Cr2C (dichromium carbide) in No. 162 by r²SCAN → formation energy 0.02 eV per atom
KZn2HP2O8 in No. 2 by r²SCAN → shear modulus 17.1 GPa, Young's modulus 45.4 GPa, Poisson ratio 0.33, density 3.00 g/cm³, hydrostatic bulk modulus 44.1 GPa, universal anisotropy index 0.57
PuIn2CsI6 in No. 1 by r2SCAN+rVV10 → energy above hull 64 meV/atom, cohesive energy 2.94 eV/atom, density 4.86 g/cm³, formation energy with spin-orbit coupling -1.059 eV/atom
PaCe2Rb3Se6 in No. 12 by r2SCAN+rVV10 → magnetisation 0.12 T, spin polarisation at Fermi level 97 %
SnIr2Si in No. 59, Sn-119 Moessbauer spectrometry by r²SCAN → isomer shift against CaSnO3 or SnO2 (Sn) 1.61 mm/s, quadrupole splitting (Sn) -0.79 mm/s, field gradient Vzz (Sn) 8.33 ×10²¹ V/m², field gradient's asymmetry (Sn) 0.96
CuBaAs in No. 194 by r2SCAN+rVV10 → interband ε2 (3 eV) 8.7, interband ε2 (5 eV) 6.6
C15H20N4 in No. 12 by r2SCAN+rVV10 → energy above hull 217 meV/atom, cohesive energy 4.65 eV/atom, density 1.48 g/cm³
PuCdRbBr6 in No. 163 by r2SCAN+U → mean Bader basin volume (Rb) 30.6 Å³, mean Bader basin volume (Cd) 17.2 Å³, mean Bader basin volume (Pu) 21.7 Å³, mean Bader basin volume (Br) 42.3 Å³
Cu2Ge in I4/mmm by r²SCAN → reflectance (450 nm) 58 %, reflectance (550 nm) 61 %, reflectance (633 nm) 63 %, reflectance (650 nm) 64 %
Bi2Ni in No. 12 by r²SCAN → states at Fermi level with spin-orbit coupling 0.48 per eV per atom
TiMnSr2O6 in No. 123 by r2SCAN+U → electrons per atom (filled shells, Mn 3d) 4.8, band centre from the valence band top (filled shells, Mn 3d) -4.35 eV, electrons per atom (filled shells, Ti 3d) 1.9, band centre from the valence band top (filled shells, Ti 3d) -3.48 eV, electrons per atom (filled shells, O 2p) 5.1, band centre from the valence band top (filled shells, O 2p) -2.40 eV
CuNi3Y2Ge4 in No. 115 by r²SCAN → nearest neighbours (Ni–Ge) 2.34 Å, nearest neighbours (Cu–Ge) 2.41 Å, nearest neighbours (Y–Ge) 3.08 Å
Al2O3 (aluminum oxide) in No. 15 by r²SCAN → calculated band gap 5.26 eV; vs measured: Al2O3 (α (sapphire), R-3c): band gap 8.8 eV
Ga5Ni4La2 in No. 69 by r²SCAN → electrons per atom (filled shells, Ga 4s) 1.1, band centre from the Fermi level (filled shells, Ga 4s) -6.84 eV, electrons per atom (filled shells, Ga 4p) 2.3, band centre from the Fermi level (filled shells, Ga 4p) -3.36 eV
PtCdSbO6 in No. 163 by r²SCAN → mean Bader basin volume (Cd) 14.5 Å³, mean Bader basin volume (Pt) 11.9 Å³, mean Bader basin volume (Sb) 9.3 Å³, mean Bader basin volume (O) 12.9 Å³
Rb2PuBr4F2 in C2/m by r2SCAN+rVV10 → electron mass (along b) 7.6 m_e
IrCo4Nb in No. 216 by r²SCAN → formation energy -0.18 eV per atom
La3TlRb4O8 in No. 166 by r2SCAN + spin-orbit coupling → r2SCAN gap with the coupling 1.58 eV
V3Nb3Li4Sb2O16 in No. 8 by r2SCAN+U → electron density of states mass 4.5 m_e, effective density of conduction states at 300 K 2.4e+20 per cm³, distance to the next conduction band of its spin 0.06 eV, distance to the conduction bottom of the other spin 0.05 eV, hole mass 9.6 m_e, hole density of states mass 12 m_e
Hf4ScS8 in No. 166 by r²SCAN → elastic constant (C11) 165 GPa, elastic constant (C12) 36.0 GPa, elastic constant (C13) 36.7 GPa, elastic constant (C33) 94.5 GPa, elastic constant (C44) 41.2 GPa, elastic constant (C14) -10.8 GPa
GaCu4Y in No. 216 by r²SCAN (remark: metallic, and in good metals electrons carry most of the heat) → bulk over shear modulus 2.43, longitudinal sound speed 4.87 km/s, transverse sound speed 2.51 km/s, mean sound speed 2.81 km/s, Debye temperature 342 K, minimum lattice thermal conductivity 0.92 W/(m K)
Au8Cu2Mg in No. 12 by r²SCAN → calculated band gap 0.00 eV
Ag3RhF7 in Cm by r²SCAN → resistivity times mean free path along worst axis 112 ×10⁻¹⁶ Ω m², spin polarisation of current -99 %
TiHfSe4 in No. 10 by r2SCAN+rVV10 → hydrostatic bulk modulus 29.6 GPa